Simulation summary

Crystal & Space group & Case & Functional & Remark & Surface energy σ [J/m²] \\
\hline
O$_5$Ta$_2$ & Pmmn, orthorhombic & (010) facet, film thickness 19.7 Å & MACE-MPA-0 (machine-learned potential) & doubtful & 0.7 \\
Ni$_7$RuSi$_4$ & C2/m, monoclinic & (100) facet, film thickness 15.2 Å & PBE & doubtful: it includes the strain energy of another functional's geometry & 1.9 \\